Simulation summary

Formula  Case  Functional  Remark  Result
(111) slab in vacuum with 2 cation layers cleaved from bulk cubic HfO2 (space group P-43m)  pristine surface  HSE06 on r2SCAN+rVV10 geometries  not checked against measurements; the film left that phase as it relaxed, and what it became depends on the search  slab energy in excess of the bulk crystal divided by the total area of both surfaces 1.069 J/m²; relative energy ΔE referenced to monoclinic P21/c bulk 924.7 meV per cation; magnitude of the vacuum potential step across the slab 0.00 eV
a free-standing (101) film of 12 cation layers cut from non-polar orthorhombic (Pbcn) ZrO2  indexed on a 5.0 × 5.6 × 5.2 Å cell, bare  LDA on r2SCAN+rVV10 geometries  not checked against measurements; the Pbcn crystal isn't quite a minimum; the film left that phase as it relaxed, and what it became depends on the search  slab energy in excess of the bulk crystal divided by the total area of both surfaces 1.097 J/m²; relative energy ΔE referenced to monoclinic P21/c bulk 429.6 meV per cation; magnitude of the vacuum potential step across the slab 0.00 eV
a free-standing (001) film of 6 cation layers cut from polar orthorhombic (Pca21) Hf0.5Zr0.5O2  polar axis c, Hf and Zr in alternate planes, with 2 × (O added as a peroxide) on each face per 26 Å² cell, faces named by its polarization as cut  r2SCAN+rVV10  not checked against measurements; the film left that phase as it relaxed, and what it became depends on the search  surface excess energy per unit area relative to the parent crystal and gaseous O2 at 0 K, averaged over both sides 2.188 J/m²; energy with respect to the bulk monoclinic (P21/c) phase and isolated O2 at 0 K 641.1 meV per cation; difference in vacuum energy level, positively poled face minus negatively poled face -1.07 eV